Computed values

We ran HISS+SOC on Sc<sub>2</sub>Ga<sub>3</sub>AlN<sub>6</sub> in C2/m, no. 12 and found that its theoretical smallest direct gap is 3.586 eV.